Calculated properties

- AgCu4Al3 (space group #156): HSE06 hybrid DFT (remark: doubtful: it includes the strain energy of another functional's geometry) formation energy from the elements 0.00 eV/atom
- Be17Hf2 (space group #166), neutral beryllium-site vacancy (12-fold site), supercell size: 38 atoms: r2SCAN meta-GGA average DOS within approximately ±0.4 eV of the Fermi level 0.176 states/eV per atom